Computed values

CH3C(CH)CHC(C)CH2* on Ru(10-15) was studied in RPBE//rev-vdW-DF2 (remark: the same calculation in rev-vdW-DF2 missed its lab check), where its formation energy (against CH4(g) and H2(g)) equals 7.19 eV.
Within optB88-vdW//rev-vdW-DF2, CHCHCCHCH* on Ni(111) (remark: the same calculation in rev-vdW-DF2 missed its lab check) is found to have a formation energy (against CH4(g) and H2(g)) of 5.16 eV.
a single N2 molecule in an interstitial position in amorphous 5:1 In-Zn oxide (void-adjacent site where it sits as molecular N2 in charge state 0, neither N bonded to a metal, EF at the CBM, relative to N2 gas) was studied in DD-PBE0 (remark: a learned potential made the glass; not checked against measurements; without dispersion; one site in one model), where its formation energy (charge 0) equals 1.59 eV.
F on O's site in amorphous In-Ga-Zn oxide (In:Ga:Zn = 10:1:1) (at an O site originally bonded to In at 2.09 Å, In at 2.15 Å, In at 2.26 Å, In at 2.42 Å, Fermi level at the conduction band minimum, against ½F2 and ½O2) was studied in HSE06 (relaxed in HSE06) (remark: a learned potential made the glass; not checked against measurements; one site in one model), where its formation energy (charge +1) equals -1.38 eV.